Formula, Symmetry, Functional, Remark, Alloy formation enthalpy from the R3̄m parent compounds Pt₄Ni and Pt₄Ag [meV/atom]
AgNiPt₈, P2/m, DFT-LDA, doubtful: it includes the strain energy of another functional's geometry, 26.14